Computed values

| formula | symmetry | system | functional | v_t (polycrystal) [km s⁻¹] | elastic Debye temperature θ_D [K] |
|---|---|---|---|---|---|
| PtAgCuAl | Pmmm | - | PBEsol | 2.094 | 290.2 |
| zinc-blende GeSi | - | - | Tersoff (force field) | 3.807 | 453.0 |
| GeO₈SiSn₂ | P2/m | - | PBEsol | 4.305 | 654.9 |
| In8P3As5 | Pm | Pm order with 46% unlike pairs | GFN1-xTB (tight binding) | 1.832 | 203.6 |